Calculated properties

Crystal	System	Method	Remark	Result
β-Si₃N₄(0001) termination carrying 6.0 NH₂ + 6.0 NH per nm²	N atom (in Cl3H5HfN3Ti; bonded to 2 H and Hf; donating an H bond to N) of the adsorbed product of the step Hf-N-H* + TiCl4 → Hf-N-TiCl3* + HCl (earlier: HfCl4 binds at N-H and loses Cl as HCl, then NH3 replaces the grafted group's Cl with NH2, releasing HCl (three times)), adsorbed at an areal density of 0.67/nm²	r²SCAN+rVV10	the product may have lower forms	shortest N-H bond distance 1.01 Å; maximum N–H bond length 1.02 Å; r(N-Hf) 2.02 Å; d(H···N) of the donated H-bond 2.17 Å; perpendicular height above the outermost heavy atom of the adsorbate-free substrate 1.4 Å
Si(100)-(2×1) with every dimer capped by one OH and one H, the OH groups aligned on one side of the row	N atom (in a molecule with no bond to the surface; bonded to 3 H; accepting an H bond from O, donating an H bond to O) of intact adsorbed NH3, adsorbed at an areal density of 0.85/nm²	r²SCAN+rVV10	the surface is metastable, as it has a lower form	shortest N-H bond distance 1.01 Å; maximum N–H bond length 1.02 Å; H-bond distance as acceptor, measured to the H on the donor O 1.65 Å; d(H···O) of the donated H-bond 2.02 Å; perpendicular height above the outermost heavy atom of the adsorbate-free substrate 0.8 Å